Computed values

DFT (PBEsol) run on BaFeCoP2 (I-4m2), (100) surface, 7.4 Å film finished: total magnetic moment per atom = 0.1 μ_B/atom
hybrid DFT (HSE06) run on Cs4CrSe2S2 (C2) finished: total magnetic moment per atom = 0.2 μ_B/atom
HSE03 run on monoclinic Sn3V2S10 (C2/m), sheet, 1 layer finished: total magnetic moment per atom = 0.1 μ_B/atom
DFT (PBEsol) run on tetragonal Co2NbSc (P4/mmm) finished: total magnetic moment per atom = 0.4 μ_B/atom
WC run on tetragonal NiFe3Mn (I4mm), (110) surface plane, 7.9 Å film finished: total magnetic moment per atom = 1.9 μ_B/atom
DFT (PBEsol) run on monoclinic Ni7Rh3 (C2/m) finished: total magnetic moment per atom = 0.6 μ_B/atom
r2SCAN+rVV10 run on FeCoNi6 (Cmcm) finished: total magnetic moment per atom = 1.2 μ_B/atom
EV93 run on Zr3VO (Cmcm) finished: total magnetic moment per atom = 0.4 μ_B/atom